Calculated properties

According to r2SCAN+rVV10, potassium germanium iodide (Cc, no. 9) has a heat of formation of -0.9 eV per atom.
According to r2SCAN+rVV10, BaPb3Se4 (Pm-3m) has a conduction-band effective mass of 0.18 m0.
At the GGA-PBEsol level, ScAlSi (Cmcm) shows an electron-phonon-coupling-weighted log-average phonon energy of 26.7 meV and a λ × mean-squared phonon energy of 245 meV².
At the r²SCAN level, Zr2CuSe4 (Fd-3m, no. 227) shows a heat of formation of -1.3 eV per atom.